DFT results

a free-standing (011) film of 4 cation layers cut from polar orthorhombic (Pca21) Hf0.5Zr0.5O2, polar axis c, Hf and Zr in alternate planes, with 3 H2O taken up on each face and 1 × (H⁺ taken off on the positive face and H⁺ added on the negative face) per 37 Å² cell | one-shot HSE06 on r²SCAN+rVV10 orbitals and geometries (remark: not checked against measurements; some molecules are loosely bound and turn easily; sensitive to the arrangement of H; the k-mesh can miss a band edge) | EA (bulk band edge, negative polar face) 1.58 eV